We ran HSE06+D3(BJ)-ATM on F substituting for S in MoWS$_2$Se$_2$ (P$\bar{6}$m2) (1 of 8 replaced) and found that its total spin moment m$_s$ of the cell is 1 Bohr magnetons and its maximum local spin moment is 0.309 Bohr magnetons. We ran PBE on a neutral H interstitial in rock-salt RbBr (Fm-3m) (32-atom cell) and found that its total spin moment m$_s$ of the cell is 1 Bohr magnetons and its maximum local spin moment is 0.711 Bohr magnetons.